DFT results

| formula | space group | system | functional | remark | result |
|---|---|---|---|---|---|
| In3GaSe4 | R3m, rhombohedral | - | r2SCAN+D3(BJ) | - | lattice constant a 3.951 Å; lattice constant c 50.16 Å; density 5.362 g/cm³; mean distance to the nearest neighbour 2.599 Å; shortest distance from Ga to its first shell of neighbours 2.521 Å; longest distance from Ga to its first shell of neighbours 2.615 Å |
| IrPdO4 | Cmmm | +0.75% biaxial strain in the (001) plane | MS2 | - | density of states within about 0.2 eV of the Fermi level 0.337 states/eV per atom; spin polarisation near the Fermi level -5.80 %; largest spin moment on one atom 0.593 μB |
| CaSnO3 | R-3 | +2% biaxial strain in the (0001) plane, other dimensions held | PBEsol | - | energy relative to the unstrained cell 11.57 meV/atom; mean in-plane stress, positive in tension 6.667 GPa |
| Pb4SiGe3 | P3m1, trigonal | - | HSE06 | - | energy of formation 0.30 eV/atom |
| BaCu2Si2N | I4/mmm, tetragonal | - | vdW-DF3-opt2 | - | density of states within about 0.2 eV of the Fermi level 0.309 states/eV per atom; shear modulus (Hill average) 47.63 GPa; Young's modulus (Hill average) 123.4 GPa; elastic constant C11 157.1 GPa; elastic constant C12 55.15 GPa; elastic constant C13 68.55 GPa |
| ZnCd3SSeTe2 | Cm, monoclinic | - | PBEsol | - | longitudinal speed of sound in a polycrystal 3.616 km/s; transverse speed of sound in a polycrystal 1.751 km/s; elastic Debye temperature 191.8 K |
| TaPd2 | Cmcm, orthorhombic | - | LDA | - | density of states within about 0.4 eV of the Fermi level 0.598 states/eV per atom |
| NiZrO3 | R-3 | - | PBEsol+U | - | net moment 0.40 μB/atom |
| Mg4Cd2TeSe5 | P1, triclinic | uniaxially strained by -1% along [001] | r2SCAN | - | volume 28.1 Å³/atom |
| ZnTlAlSe2STe | P1, triclinic | - | r2SCAN+rVV10 | - | hole mass (harmonic mean over directions) 0.293 m_e; energy of mixing from ZnTlAlSe3Te and ZnTlAlS3Te in the P1 structure -1.994 meV/atom |
| TeSe3O | P1, triclinic | biaxial ε∥ = -1%, (010) plane | r2SCAN | - | volume 27.4 Å³/atom |
| Y6InBiO2 | Fm-3m, cubic | - | PBEsol | without LO-TO splitting | top optical phonon 381 cm-1 |
| Ti2GaP | Cmcm, orthorhombic | constrained to the Zr2GaP lattice | rev-vdW-DF2 | - | density of states within about 0.2 eV of the Fermi level 0.784 states/eV per atom |
| Mn2B | I4/mcm, tetragonal | - | PBEsol | - | lowest optical phonon at the zone centre (negative if imaginary) 243.1 cm⁻¹ |
| Hg3Se2Te | Imm2 | - | PBEsol | - | energy of formation -0.18 eV/atom |
| CaCu2GaGe | I4mm, tetragonal | - | optB86b-vdW | - | density of states within about 0.2 eV of the Fermi level 0.417 states/eV per atom |